Simulation summary

With DD-r2SCAN, we obtain for a W substitutional on Hf (WHf) in ordered Hf0.5Zr0.5O2 (#7) (N↑ − N↓ equivalent to 1 μB at q = +1 and 2 μB at q = 0) (remark: the host also self-traps holes; from an extrapolated curve; such barriers missed their lab check, and real ones can be far lower) a classical barrier to hole trapping by the defect in charge state 0, from configuration-coordinate curves of 2.04 eV.
Calculations on the Si self-interstitial (Si_i) in 4H-SiC (N↑ − N↓ equivalent to 1 μB at q = +3 and 0 μB at q = +2) with HISS (remark: one charge is never the lowest (negative U); such barriers missed their lab check, and real ones can be far lower) yield a classical barrier to hole trapping by the defect in charge state +2, from configuration-coordinate curves of 0.35 eV and a Marcus barrier height for hole trapping at the defect with charge +2 of 0.39 eV.
Calculations on substitutional Sc (ScSi) in diamond cubic Si (#227) (spin-polarized, total moment 0 μB at charge state +1 and 1 μB at charge state 0, not the lowest-energy structure but a metastable one at charge state 0) with DFT (r2SCAN) (remark: it has rearranged away from the named sites; from an extrapolated curve; such barriers missed their lab check, and real ones can be far lower) yield a classical barrier to hole trapping by the defect in charge state 0, from configuration-coordinate curves of 0.03 eV.
Calculations on a Co substitutional on Zr (CoZr) in monoclinic ZrO2 (#14) (N↑ − N↓ equivalent to 5 μB at q = 0 and 4 μB at q = -1) with DFT (r2SCAN) (remark: the spin is unsure; the host also self-traps holes; such barriers missed their lab check, and real ones can be far lower) yield a classical barrier to hole trapping by the defect in charge state -1, from configuration-coordinate curves of 0.00 eV and a Marcus barrier height for hole trapping at the defect with charge -1 of 0.00 eV.